Calculated properties

spinel ZnGa2O4 (space group Fd-3m), Pb substituting for Ga, 1 in 8 by GGA-PBEsol => substitution energy E_sub 4.35 eV
CrPt12Sn3 (space group P4/mmm), Ni substituting for Pt (site 2 of 5), 1 in 24 by GGA-PBEsol => lattice constant a 3.958 Å, unit-cell parameter c 15.87 Å, mean distance between the dopant and its 12 nearest neighbours 2.786 Å, relative variation of the volume per atom -0.822 %
Al1 W1 (001) surface (space group Fd-3m), 10.9 Å film by PET-OMAD-S (machine-learned potential) => surface energy per unit area 2.62 J/m^2
BiSF (space group P63mc), (11-20) surface, 8.1 Å film by GGA-PBEsol => IP 5.56 eV
Co1 Mo2 Ni1 (100) surface (space group I4/mmm), 5.5 Å film by GGA-PBEsol => total magnetic moment per atom 0.10 Bohr magnetons per atom
SnGeSi (space group I-4m2), neutral Si vacancy (next to 4 Ge), 30-atom cell by GAM => theoretical largest gap near E_F 0.425 eV, theoretical energy gap between occupied and unoccupied states 0.000 eV
Ga1 Sr1 Y1 (space group P4/nmm), neutral H interstitial, 24-atom cell by HSE (remark: doubtful: the cells may differ in a second way, such as a distortion that only some of them made, so their differences needn't come from the stated change) => average DOS within approximately ±0.4 eV of the Fermi level 0.296 states/eV per atom
Cu2MoWO7 (space group P-1) by r²SCAN => V/N 12.2 Å3/atom
Pt5 Sb1 Sn1 (space group P4/mmm), neutral vacancy on the Sb sublattice, 28-atom cell by r²SCAN+D3(BJ)-ATM (remark: doubtful: the average over energy may be far from the value at the Fermi level itself, and can even change the other way) => average DOS within approximately ±0.4 eV of the Fermi level 0.356 states/eV per atom
Al1 C3 Y3 (space group Pmma), Sn incorporated on the Al sublattice, 1 in 4 by DFT-LDA => average DOS within approximately ±0.4 eV of the Fermi level 0.316 states/eV per atom
Sc2Ir6B (space group Fm-3m), Y substituting for Sc, 1 in 8 by N12 (remark: doubtful) => average DOS within approximately ±0.4 eV of the Fermi level 0.477 states/eV per atom
Pt4 Sn1 (001) surface (space group Imma), 7.3 Å film by HSE (remark: doubtful: it includes the strain energy of another functional's geometry) => surface energy per unit area 1.69 J/m^2
La3 Sc1 Y12 (space group P4/mmm), neutral vacancy on the La sublattice (site 2 of 2), 32-atom cell by r²SCAN => average DOS within approximately ±0.4 eV of the Fermi level 1.616 states/eV per atom
YCuSi (space group P-6m2), (11-20) surface, 12.2 Å film by r²SCAN => theoretical bandgap 0.00 eV
KLiMgO2 (space group C2/m), (100) surface, 9.3 Å film by GGA-PBEsol => theoretical bandgap 2.82 eV
Fe9 O10 (space group P-1) by r²SCAN (remark: not the ground state) => average DOS within approximately ±0.4 eV of the Fermi level 0.308 states/eV per atom, electron spin polarization in an energy window around E_F -99.96 %, largest single-site spin moment (m_max) 3.752 Bohr magnetons
Ga1 In7 S2 Se6 (space group P3m1), Cd incorporated on the In sublattice (site 2 of 7), 1 in 21 by DD-r²SCANH (remark: doubtful) => total spin magnetic moment of the cell 1 Bohr magnetons
Ca2 Ga6 Zn1 (space group C2/m) by GGA-PBEsol => V/N 19.3 Å3/atom
wurtzite MgS (space group P63mc) by GW (G0W0@r²SCAN) => theoretical bandgap 5.24 eV
In4 Sc5 Zr1 (110) surface (space group P4/mmm), 7.0 Å film by HSE => theoretical bandgap 0.00 eV
Bi1 Br6 In1 Tl2 (space group R3), Zn incorporated on the Tl sublattice (site 2 of 2), 1 in 8 by HSE => theoretical largest gap near E_F 1.800 eV, theoretical energy gap between occupied and unoccupied states 0.000 eV
O11 Sr1 Ta4 (space group P6322) by HISS => theoretical largest gap near E_F 5.947 eV, theoretical energy gap between occupied and unoccupied states 5.947 eV
Mo1 Ta5 (100) surface (space group C2/m), 19.6 Å film by DFT-LDA (remark: doubtful: it includes the strain energy of another functional's geometry) => surface energy per unit area 3.13 J/m^2
Ce1 Co2 Ge2 (100) surface (space group I4/mmm), 4.0 Å film by GGA-PBEsol => E_vac − E_CBM 4.04 eV
Ca2 Mo1 N3 (100) surface (space group P-1), 9.8 Å film by GGA-PBEsol => surface energy per unit area 1.07 J/m^2
Ba2 O4 V1 (space group I4/mmm) by optPBE-vdW => total magnetic moment per atom 0.12 Bohr magnetons per atom
Ag1 Cl7 Cs2 (010) surface (space group I4/mmm), 15.1 Å film by r²SCAN => IP 7.16 eV
O1 Y1 (space group R-3m) by r²SCAN => lattice constant a 3.594 Å, unit-cell parameter c 19.38 Å, density 4.822 g/cm^3, mean distance to the closest neighbouring atom 2.224 Å, shortest nearest-neighbor distance 2.192 Å
Au1 Ca6 Pt5 (space group Immm), neutral vacancy on the Ca sublattice (next to 2 Au, 6 Ca and 6 Pt), 24-atom cell by r²SCAN => average outward displacement of the defect's nearest neighbors 0.051 Å, max. displacement of host atoms 0.879 Å
As2 Bi1 La6 P3 (space group P-1), neutral vacancy on the As sublattice, 36-atom cell by GGA-PBEsol (remark: doubtful: the moment doesn't fit the electron count, so bands are partly filled on this k-mesh) => total spin magnetic moment of the cell 1.222 Bohr magnetons, largest single-site spin moment (m_max) 0.041 Bohr magnetons
NaGeP (space group P3m1), neutral Kr interstitial, 72-atom cell by r²SCAN => theoretical largest gap near E_F 0.972 eV, theoretical energy gap between occupied and unoccupied states 0.972 eV
Mg1 O3 Zn2 (110) surface (space group C2221), 8.6 Å film by HISS => IP 7.62 eV